With DFT-PBEsol, we obtain for AuMgB4 (P6/mmm, No. 191) an average DOS within approximately ±0.2 eV of the Fermi level of 0.299 states/eV per atom.
Calculations on Ni3Pt2Fe2 (Cmmm, No. 65) (+0.5% uniaxial strain parallel to [100]) with DFT-PBEsol yield an average DOS within approximately ±0.2 eV of the Fermi level of 1.138 states/eV per atom, a spin polarization near the Fermi level of -52.83 %, a largest single-site spin moment (m_max) of 2.625 μB, a strain energy of 0.126 meV atom⁻¹ and a uniaxial normal stress (compression negative) of 1.188 GPa.